First-principles data

| Formula | Symmetry | Case | Functional | WF [eV] |
|---|---|---|---|---|
| Ba3 Bi4 In2(010) surface | C2/m, monoclinic | film thickness 9.8 Å | optPBE-vdW | 3.53 |